{"compound": "Al1 Ca1 O6 Sc1 Si1", "space_group": "P21/c, no. 14", "method": "DFT-r2SCAN", "distance to the convex hull [meV/atom]": 11, "energy of cohesion [eV atom⁻¹]": 6.59, "mass per unit volume [g/cm³]": 3.35}
{"compound": "LiSb4F13", "space_group": "I-4", "method": "DFT-r2SCAN", "5s-projected electron count per Sb site in the occupied bands": 1.7, "VBM-referenced center of mass of the occupied Sb 5s partial DOS [eV]": -4.84, "5p-projected electron count per Sb site in the occupied bands": 1.1, "VBM-referenced center of mass of the occupied Sb 5p partial DOS [eV]": -3.66, "2p-projected electron count per F site in the occupied bands": 5.6, "VBM-referenced center of mass of the occupied F 2p partial DOS [eV]": -3.23}
{"compound": "FeGa2F9", "space_group": "P-3m1", "method": "r²SCAN+U shifted to the HSE06 gap", "static index of refraction (electronic only)": 1.44, "high-frequency relative permittivity": 2.09, "589 nm refractive index": 1.46, "zero-frequency electronic birefringence Δn(0)": 0.002, "Δn at 589 nm": 0.002, "Abbe number (ν_d)": 53}
{"compound": "Be1 Cu2 Ge1 Se4", "space_group": "I-42m, no. 121", "method": "DFT-r2SCAN", "interband part of Im ε(ω) at a photon energy of 0.5 eV": 2.5, "interband part of Im ε(ω) at a photon energy of 0.75 eV": 3.7, "interband part of Im ε(ω) at a photon energy of 1 eV": 5.4, "interband part of Im ε(ω) at a photon energy of 1.25 eV": 4.0, "interband part of Im ε(ω) at a photon energy of 1.5 eV": 4.6, "interband part of Im ε(ω) at a photon energy of 2 eV": 3.5}